DFT results

When a Cd₅SSe₂Te₂(010) slab [Cm, #8] (8.8-Å-thick slab) is calculated with r2SCAN+D4, the valence band maximum below the vacuum level is 5.79 eV. We ran MS-B86bl on VNbO₄ [I4̄m2, #119] and found that its electronic density of states near the Fermi level (within about 0.4 eV) is 0.378 states/eV per atom, its spin polarization ratio near the Fermi energy is 90.23 % and its highest spin magnetic moment among all atomic sites is 1.812 μB. We ran PET-OMat-S (machine-learned potential) on TaRhCoZn [F4̄3m, #216] (remark: doubtful: the cell is unstable against strain in DFT) and found that its Hill-averaged shear modulus GH is 52.25 GPa, its Hill-averaged Young's modulus is 144.0 GPa, its C11 is 222.5 GPa, its C12 is 184.2 GPa, its C44 is 99.46 GPa and its Poisson's ratio (Voigt–Reuss–Hill average) is 0.378. We ran r2SCAN-L on the (110) surface of Ta3Ag2 [I4/mmm] (9.5 Å film) and found that its calculated electronic band gap is 0.00 eV. When a Mo-on-Ta substitution (Mo_{Ta}) in 2H-tantalum disulfide [P6₃/mmc, #194] (1/8 substitution) is calculated with HSE06+D3(BJ) (remark: doubtful: the cells may differ in a second way, such as a distortion that only some of them made, so their differences needn't come from the stated change), the electronic density of states near the Fermi level (within about 0.4 eV) is 0.436 states/eV per atom. We ran LDA on a neutral Sn vacancy (V_{Sn}) (site 1 of 2) in MgIn₁₂Sn₃ [P4/mmm, #123] (32-atom host supercell) and found that its electronic density of states near the Fermi level (within about 0.4 eV) is 0.445 states/eV per atom. We ran r²SCAN on a LiBaBi(100) slab [P4/nmm, #129] (10.0-Å-thick slab) (remark: doubtful: it includes the strain energy of another functional's geometry) and found that its specific surface energy is 0.64 J/m^2. We ran r²SCAN on an Al-on-Mg substitution (Al_{Mg}) (site 2 of 3) in Mg₅RhCu₄ [P4/mmm, #123] (1/20 substitution) and found that its lattice parameter a is 3.117 Å, its c is 15.41 Å, its average distance from the dopant site to its 8 nearest neighbors is 2.568 Å and its ΔV_atom/V_atom is -0.803 %. When the (001) surface of Sr2CuGe2 [C2/m] (9.9 Å film) is calculated with GGA-PBEsol, the electronic density of states near the Fermi level (within about 0.2 eV) is 0.852 states/eV per atom. When a neutral Cu-on-Mg antisite (Cu_{Mg}) in MgSc₄Ir₂Cu [R3̄m, #166] (32-atom host supercell) is calculated with HSE, the electronic density of states near the Fermi level (within about 0.4 eV) is 0.517 states/eV per atom. We ran LDA on a two-dimensional structure of 3R-tungsten disulfide (2 ML) and found that its calculated min. direct gap is 1.803 eV. As measured, bulk WS2 (3R, R3m) has a smallest direct gap of 2.06 eV (77 K, A exciton transition energy, exciton binding not added). When a Ti₄CO(110) slab [I4₁md, #109] (4.9-Å-thick slab) is calculated with r2SCAN+D3(BJ), the electronic density of states near the Fermi level (within about 0.2 eV) is 1.127 states/eV per atom. We ran GGA-PBEsol on a Nb-on-Hf substitution (Nb_{Hf}) in Hf₂Ge [I4/mcm, #140] (1/16 substitution) and found that its electronic density of states near the Fermi level (within about 0.4 eV) is 0.432 states/eV per atom. When a SrMnTeO₆(112̄0) slab [P312, #149] (7.6-Å-thick slab) is calculated with GGA-PBEsol, the highest spin magnetic moment among all atomic sites is 2.478 μB. When N substituting for O in BaAuO2 [P63/mmc] (1 in 16) is calculated with r²SCAN, the substitution energy is 3.84 eV. When a neutral F interstitial in InAlP2 [Cm] (36-atom cell, from the pure elements) is calculated with LDA (remark: doubtful: it includes the strain energy of another functional's geometry), the E_form is -2.77 eV. When an YScMn₂CSi₂(010) slab [Cm, #8] (3.7-Å-thick slab) is calculated with r²SCAN, the work function is 3.68 eV. We ran r²SCAN on Ca4Ag3AuPb8 [I-42m] and found that its crystallographic density Dx is 9.149 g cm⁻³, its mean distance to the closest neighbouring atom is 3.108 Å, its lattice parameter a is 6.636 Å, its c is 19.27 Å, its average distance between Ag and its 12 nearest neighbours is 3.172 Å and its average distance between Au and its 12 nearest neighbours is 3.161 Å. When Mn₂Ni₅Ge [Pbam, #55] is calculated with BEEF-vdW, the electronic density of states near the Fermi level (within about 0.4 eV) is 0.559 states/eV per atom, the spin polarization ratio near the Fermi energy is -19.70 % and the highest spin magnetic moment among all atomic sites is 3.399 μB. We ran PET-OMat-S (machine-learned potential) on SiSn [I2₁3, #199] and found that its formation energy is 0.33 eV per atom. We ran GW (G₀W₀@r2SCAN) on KYSiSe2S2 [P21] and found that its calculated electronic band gap is 4.13 eV. When a (110) film of Pd5Sn (about 9 Å thick ({111} on the underlying cubic axes), with Pt for the outermost Pd) is calculated with HSE, the electronic density of states near the Fermi level (within about 0.2 eV) is 0.479 states/eV per atom. We ran r2SCAN+D3(BJ) on a Te-on-I substitution (Te_{I}) in antimony selenoiodide [Pnma, #62] (dopant: Te, 12.5%) and found that its calculated largest eigenvalue gap in the neighborhood of the Fermi level is 0.872 eV and its calculated highest occupied to lowest unoccupied eigenvalue gap is 0.251 eV. Experiment gives undoped SbSeI (SbSI type, Pnma) a band gap of 1.61 eV. When LiSrP [P-6m2] is calculated with r2SCAN+D4+SOC, the calculated min. direct gap is 1.512 eV. We ran GGA-PBEsol on Rh₃NiGa₂ [P4/mmm, #123] and found that its electronic density of states near the Fermi level (within about 0.2 eV) is 0.771 states/eV per atom, its spin polarization ratio near the Fermi energy is -53.41 %, its Hill-averaged shear modulus GH is 78.16 GPa, its Hill-averaged Young's modulus is 210.0 GPa, its C11 is 279.1 GPa and its C12 is 199.9 GPa. When the (110) surface of SrCaAuAl [Amm2] (10.9 Å film) is calculated with GGA-PBEsol, the specific surface energy is 0.69 J/m^2. When a neutral Nb vacancy (V_{Nb}) (site 3 of 3) in HfNb₆AlC₄ [P6̄m2, #187] (relative to the pure elements, supercell of 48 atoms) is calculated with PET-MAD-S 1.6 (machine-learned potential), the E_form is 4.90 eV. We ran r²SCAN on an Y₂Au₂Bi(100) slab [P4/mbm, #127] (3.9-Å-thick slab) and found that its specific surface energy is 0.89 J/m^2. We ran HSE on a Cu₄GaTe₅(112̄0) slab [R3m, #160] (8.3-Å-thick slab) and found that its work function is 5.32 eV. We ran r2SCAN+SOC on Ag substituting for Mg (13-fold site) in Mg2Hf2Pt3 [R3m] (1 in 8) (remark: doubtful) and found that its electronic density of states near the Fermi level (within about 0.4 eV) is 0.347 states/eV per atom. We ran HSE on ZrTi₂O₆ [C2, #5] and found that its calculated largest eigenvalue gap in the neighborhood of the Fermi level is 5.475 eV and its calculated highest occupied to lowest unoccupied eigenvalue gap is 5.475 eV. When the (110) surface of Hf3Co2Cu [P4/mmm] (6.7 Å film) is calculated with r²SCAN, the specific surface energy is 1.82 J/m^2.